Computed values

ZrO₂(1̄11) (monoclinic, fluorinated surface, 18.0 F/nm²), ligand transfer F* + HBr → Br* + HF, which hands Br to a top Zr atom (originally bonded to 5 F and 3 O), 1.33 nm² surface cell by rev-vdW-DF2//r2SCAN+rVV10 (remark: not checked against measurements; the starting site has a lower form; the surface is metastable, as it has a lower form) => adsorption energy of the reactant in the initial state, negative when bound -0.26 eV
solution-phase reaction Br₂ + InCl₂(AsH₂)(H₂O) → AsH₂Br + InBrCl₂(H₂O) (solvent: water), 1 M undissociated species in pure water, implicit solvent only by r2SCAN-D4/SMD//B3LYP-D4 (remark: checked against only a few measurements) => Gibbs free energy change for the reaction at 25 °C -185.4 kJ mol⁻¹